{"formula": "Zr adatom on a free-standing 1H-WS2 monolayer with a nearest-neighbour S divacancy in the top layer", "case": "relaxed adsorption configuration, approached from below", "xc": "r²SCAN+rVV10", "Bader charge of Zr [e]": 1.36, "Hirshfeld moment of Zr [μB]": 1.59, "net spin moment [μB]": 2, "shortest Zr-S distance [Å]": 2.47, "shortest Zr-W distance [Å]": 3.17}